Simulation summary

According to PBEsol (partly with r2SCAN force constants) + T-matrix and Boltzmann transport, a cobalt-for-gallium substitution in wurtzite GaN (P6$_{3}$mc, hexagonal) (q = -1, 3 unpaired e⁻, directional avg., excl. free-carrier scattering) (remark: the same calculation in r2SCAN missed its lab check on dopants that give free carriers; the defect's scattering is probably a little low; leaves out scattering by the defect's spin or reorientation) has a defect concentration n$_{d}$ that lowers κ$_{L}$ by 10% at 300 K of 2.9e+19 cm⁻³ and a defect concentration n$_{d}$ that lowers κ$_{L}$ by 50% at 300 K of 4.6e+20 cm⁻³.
At the HSE06 (partly with r2SCAN force constants) + T-matrix and Boltzmann transport level, a vacant Si lattice site in 4H-SiC (4H, hexagonal silicon site, +2 charge state, electron-phonon scattering neglected, isotropic average) (remark: the same calculation in r2SCAN missed its lab check on dopants that give free carriers; the defect's scattering is probably a little low; the change in the bonds probably reaches beyond the atoms calculated; from a small supercell, whose images affect the defect strongly; a lower structure may have been missed; this charge state may not be the stable one) shows a defect concentration n$_{d}$ that lowers κ$_{L}$ by 10% at 300 K of 2e+18 cm⁻³ and a defect concentration n$_{d}$ that lowers κ$_{L}$ by 50% at 300 K of 2.7e+19 cm⁻³.
According to PBEsol (partly with r2SCAN force constants) + T-matrix and Boltzmann transport, a gold-for-aluminum substitution in wurtzite AlN (P6$_{3}$mc, hexagonal) (-2 charge state, excluding phonon scattering by free carriers, isotropic average) (remark: the same calculation in r2SCAN missed its lab check on dopants that give free carriers; the defect's scattering is probably a little low; may not be converged in the phonon mesh; from a small supercell, whose images affect the defect strongly; rough, as an atom is too loosely held to be harmonic) has a defect concentration n$_{d}$ that lowers κ$_{L}$ by 10% at 300 K of 3.2e+18 cm⁻³ and a defect concentration n$_{d}$ that lowers κ$_{L}$ by 50% at 300 K of 4.8e+19 cm⁻³.
According to PBEsol (partly with r2SCAN force constants) + T-matrix and Boltzmann transport, an interstitial sodium atom in C (Fd-3m, cubic) (defect charge +1, carrier-phonon scattering not included) (remark: the same calculation in r2SCAN missed its lab check on dopants that give free carriers; from a small supercell, whose images affect the defect strongly) has a defect concentration n$_{d}$ that lowers κ$_{L}$ by 10% at 300 K of 1.3e+18 cm⁻³ and a defect concentration n$_{d}$ that lowers κ$_{L}$ by 50% at 300 K of 1.8e+19 cm⁻³.
According to r2SCAN + T-matrix and Boltzmann transport, an interstitial silicon atom in corundum (Al$_{2}$O$_{3}$) (+4 charge state, excluding phonon scattering by free carriers, isotropic average) (remark: this method missed its lab check on dopants that give free carriers; the defect's scattering is probably a little low) has a defect concentration n$_{d}$ that lowers κ$_{L}$ by 10% at 300 K of 2.2e+19 cm⁻³ and a defect concentration n$_{d}$ that lowers κ$_{L}$ by 50% at 300 K of 3.6e+20 cm⁻³.
According to HSE06 (partly with r2SCAN force constants) + T-matrix and Boltzmann transport, a lanthanum-for-boron substitution in zinc blende BN (uncharged) (remark: the same calculation in r2SCAN missed its lab check; from a small supercell, whose images affect the defect strongly) has a defect concentration n$_{d}$ that lowers κ$_{L}$ by 10% at 300 K of 2.1e+18 cm⁻³ and a defect concentration n$_{d}$ that lowers κ$_{L}$ by 50% at 300 K of 3.4e+19 cm⁻³.
At the PBEsol (partly with r2SCAN force constants) + T-matrix and Boltzmann transport level, a zirconium-for-magnesium substitution in rock salt MgO (defect charge +2, carrier-phonon scattering not included) (remark: the same calculation in r2SCAN missed its lab check on dopants that give free carriers; the defect's scattering is probably a little low) shows a defect concentration n$_{d}$ that lowers κ$_{L}$ by 10% at 300 K of 2.3e+19 cm⁻³ and a defect concentration n$_{d}$ that lowers κ$_{L}$ by 50% at 300 K of 3.6e+20 cm⁻³.
According to PBEsol (partly with r2SCAN force constants) + T-matrix and Boltzmann transport, a chromium-for-germanium substitution in zinc blende Ge$_{0.5}$Si$_{0.5}$ (chemically ordered model, uncharged defect, 2 unpaired e⁻) (remark: the same calculation in r2SCAN missed its lab check; leaves out scattering by the defect's spin or reorientation; from a small supercell, whose images affect the defect strongly; the real, disordered material conducts heat much less well) has a defect concentration n$_{d}$ that lowers κ$_{L}$ by 10% at 300 K of 4.7e+18 cm⁻³ and a defect concentration n$_{d}$ that lowers κ$_{L}$ by 50% at 300 K of 7e+19 cm⁻³.
At the HSE06 (partly with r2SCAN force constants) + T-matrix and Boltzmann transport level, an erbium-for-gallium substitution in zinc blende GaAs (uncharged) (remark: the same calculation in r2SCAN missed its lab check; from a small supercell, whose images affect the defect strongly) shows a defect concentration n$_{d}$ that lowers κ$_{L}$ by 10% at 300 K of 2.9e+18 cm⁻³ and a defect concentration n$_{d}$ that lowers κ$_{L}$ by 50% at 300 K of 7.8e+19 cm⁻³.